DFT results

Re2SSe3 (P-3m1) | DFT-PBE (remark: doubtful: it includes the strain energy of another functional's geometry) | energy of formation -0.11 eV per atom
FeCoNi (I4mm) | MACE-MPA-0 (machine-learned potential) | energy of formation -0.01 eV per atom
Ba2FeNbO6 (BFN) (P4/mmm), initial structure: P4/mmm | SCAN (remark: not the ground state; doubtful: it includes the strain energy of another functional's geometry) | energy of formation -2.90 eV per atom
Ti3NbSi4 (Pmmm) | TPSS | energy of formation -0.54 eV per atom